formula  system  theory  remark  result
Cl_i defect in amorphous In-Ga-Zn oxide, cation ratio In:Ga:Zn = 4:2:3  electron chemical potential at the CBM, ½Cl2 as the reservoir  DD-PBE0  a learned potential made the glass; not checked against measurements  standard deviation of the formation energy over sites, charge state -1 0.48 eV
amorphous In-Ga oxide (In:Ga = 2:1)  O atom (bonded to 4 In; to 5 In without the defect; 2.65 Å from the defect) at an O vacancy holding two H (charge 0; as two H on metals; the missing O was bonded to 4 In; nearest metals In at 2.1 Å, In at 2.2 Å, In at 2.6 Å, In at 2.6 Å and In at 3.5 Å)  HSE06 on r²SCAN geometries  such values missed their lab check; a learned potential made the glass  electric quadrupole coupling constant C_Q of the O-17 nucleus -1.89 MHz
dissociative ionization of gaseous GeF(OH) into Ge(OH) + F⁺ + 2 e⁻ by electron impact  -  r²SCAN-D4//ωB97X-D3(BJ)  not checked against measurements  thermochemical reaction threshold ΔE(0 K) 23.18 eV
adsorbate-free Mo (110) facet  N atom (in C5H15N2Si; bonded to 2 C and Si) of reacted SiMe2(NMe2)2 (split into C5H15N2Si (on Mo) and CH3 (on Mo)), coverage = 0.89/nm2  PBEsol ΔSCF on r²SCAN+rVV10 geometries  not checked against measurements; other products may be lower; the hole is probably overscreened in this small cell  binding-energy shift ΔEB of the N 1s level from that of N bound to 2 C and Si in gaseous (CH3)2Si[N(CH3)2]2 after addition of the adsorbate-free surface's work function φ -0.48 eV
Cl-capped silicon (100)-(2×1) surface, one Cl on each atom of the dimers  HfCl4 adsorbed, cell footprint 1.18 nm²  transition-state theory on HSE06-D3(BJ)//r²SCAN+rVV10  not checked against measurements  log10 of the first-order rate constant for molecular desorption in s⁻¹ at 150 °C 12.2; log10 of the first-order rate constant for molecular desorption in s⁻¹ at 250 °C 13.0
substrate-free Hf0.5Zr0.5O2 film with a thickness of 8 cation layers, cut parallel to the (011) plane of the polar Pca21 crystal  c as the polar axis, Hf layers alternating with Zr layers, 37 Å² surface cell with 1 H⁺ bound to the negative side and 1 NH2⁻ to the positive side  r²SCAN+rVV10  not checked against measurements  cation interlayer distance d_1,2, counted from the positive polar face 1.379 angstrom; cation interlayer distance d_2,3, counted from the positive polar face 1.984 angstrom; cation interlayer distance d_3,4, counted from the positive polar face 1.720 angstrom; cation interlayer distance d_4,5, counted from the positive polar face 1.842 angstrom; cation interlayer distance d_5,6, counted from the positive polar face 1.736 angstrom; cation interlayer distance d_6,7, counted from the positive polar face 1.877 angstrom
AlN(0001), with NH2 on three in four of the top Al atoms and NH3 on the rest, carrying the product of Ru(tmm)(CO)3 → Ru(tmm)(CO)2* + CO  reaction Ru(tmm)(CO)2* + H2 → RuH(CO)2(tmm·H)* (and then RuC6H8O2 leaves to the gas), surface cell area 1.00 nm², p = 10 Pa  transition-state theory on rev-vdW-DF2//r²SCAN+rVV10  not checked against measurements; an upper limit; the polar slab has an unscreened field; the precursor's own reaction is doubtful; the saddle may be that of another motion  log10 of the net rate per site in s⁻¹ at 150 °C, ignoring competing reactions -5.1; log10 of the net rate per site in s⁻¹ at 250 °C, ignoring competing reactions -3.4; log10 of the net rate per site in s⁻¹ at 350 °C, ignoring competing reactions -2.2; log10 of the net rate per site in s⁻¹ at 450 °C, ignoring competing reactions -1.3
amorphous Si3N4 with 4.3 NH2 and 4.3 NH per nm², carrying the product of N-H* + Ru(C6H6)(chd) → N-Ru(C6H6)(chd·H)*  reaction Ru(C6H6)(chd·H)* + H2 → RuH(C6H6)* + chd·H2, surface cell area 1.16 nm², p = 10 Pa  transition-state theory on ωB97M-V//r²SCAN+rVV10  not checked against measurements; a lower path may exist; a spin crossing wasn't calculated; its edge-sharing tetrahedra may be unusually reactive; one patch of a glass that a learned potential made; the precursor's own reaction is doubtful; the slab has a lower form; with estimated vibrations  log10(k/s⁻¹) from the adsorbed state at 250 °C 6.5